DFT results

HSE gives a C10H8CoN2S2(001) slab in C2/c, No. 15 (terminated by H (out of CHS) over H, C, CS (out of CHS) and C, from the bulk band edges) a CBM depth below vacuum of 2.53 eV.
r2SCAN+rVV10 predicts that the (0001) surface of Nb2CS2 in R-3m (ending in S over Nb) has a vacuum work function of 5.79 eV.
r2SCAN+U predicts that the (001) surface of MnAlCrO4 in Imma (ending in half a plane of Mn over 2 O and 2 Cr, from the bulk band edges) has an E_vac − E_VBM of 4.62 eV.
r2SCAN with HSE06 band edges predicts that Li incorporated on the Zn sublattice in ZnInAlO4 in Cmcm, No. 63 (remark: further charges may be stable) has a (0/-1) acceptor level above the valence band of 1.31 eV and a (0/-1) acceptor level below the conduction band of 2.02 eV.
HSE gives Al incorporated on the Ge sublattice in CaGeSiO5 in C2/c, No. 15 (remark: further charges may be stable) a (0/-1) acceptor level above the valence band of 1.17 eV and a (0/-1) acceptor level below the conduction band of 4.56 eV.
r2SCAN+rVV10 with HSE06 band edges gives a vacancy on the Cd sublattice in Cd3TeS2 in Fdd2, No. 43 (16b position, fractional coordinates 0.02, 0.08, 0.51) a (+2/0) transition level above the valence band of 0.26 eV, a (+2/0) transition level below the conduction band of 1.41 eV, a (-1/-2) double acceptor level above the valence band of 1.07 eV and a (-1/-2) double acceptor level below the conduction band of 0.60 eV.
r²SCAN predicts that a Sc2RuSi2(20-1) slab in C2/m, No. 12 (terminated by Sc over Si) has an E_surf of 1.30 J/m2.
r2SCAN with HSE06 band edges predicts that Al on Zn's site in chalcopyrite ZnSnP2 in I-42d has a (+1/0) donor level below the conduction band of 0.01 eV.
r2SCAN with HSE06 band edges predicts that As on Ge's site in BaGe4O9 in P321 (site 2d at 1/3 2/3 0.1) has a no. of unpaired e⁻ (charge +1) of 0.00, a no. of unpaired e⁻ (charge 0) of 1 and a no. of unpaired e⁻ (charge -1) of 0.00.
r²SCAN predicts that a random alloy of CuRh2S2Se2 in Fd-3m has a mean atomic volume of 18.1 A^3/atom.
HSE predicts that a BaSn3O4(21-30) slab in P-62c, No. 190 (terminated by Sn over Sn, 2 O (out of Sn2O2), BaO (out of BaSnO), BaO, Sn, Sn, SnO2 (out of Sn2O2) and 2 O, from the bulk band edges) has an E_vac − E_VBM of 5.11 eV.
r²SCAN predicts that the (110) surface of ZnTiN2 in Pna21 (ending in TiN over N) has an E_surf of 2.11 J/m2.
DD-RSH-CAM predicts that Ge on Te's site in Ge(TeO3)2 in P21/c (remark: further charges may be stable) has a (0/-1) acceptor level above the valence band of 4.28 eV, a (0/-1) acceptor level below the conduction band of 2.54 eV, a (-1/-2) double acceptor level above the valence band of 5.37 eV and a (-1/-2) double acceptor level below the conduction band of 1.45 eV.
r²SCAN predicts that YAgZrS4 in Imma, No. 74 has a d_NN(Ag–S) of 2.54 angstrom, a d_NN(Zr–S) of 2.56 angstrom and a d_NN(Y–S) of 2.71 angstrom.
r2SCAN+rVV10 with HSE06 band edges predicts that O incorporated on the Sb sublattice in chalcopyrite CdSiSb2 (in the growth regime where the defect forms most readily) has a defect formation energy with E_F halfway between the VBM and CBM of 2.52 eV.
r2SCAN+rVV10 with HSE06 band edges predicts that Sn incorporated on the In sublattice in In2AsP in P-4m2, No. 115 has a (+1/0) donor level above the valence band of 0.88 eV and a (+1/0) donor level below the conduction band of 0.01 eV.